First-principles data

formula, system, theory, kinetic energy of the AlBr along the normal (at 23.44 fs) [eV], kinetic energy of the AlBr along the normal (at 46.82 fs) [eV], kinetic energy of the AlBr along the normal (at 74.09 fs) [eV], kinetic energy of the AlBr along the normal (at 105.25 fs) [eV], kinetic energy of the AlBr along the normal (at 152 fs) [eV], kinetic energy of the AlBr along the normal (at 222.13 fs) [eV]
"initially bare Al(111), then modified (added Br: 3.6 per nm²)", "recoil ejection of AlBr from the surface, kick along the outward normal to the group AlBr as a whole, which has 6 Al-Al bonds to the surface and whose Al lies 2.35 Å below the highest atom, 0.83 nm² cell at 0 K, one trajectory after a recoil of 2.862 eV", r2SCAN molecular dynamics, 2.73, 2.32, 1.61, 0.92, 0.42, 0.23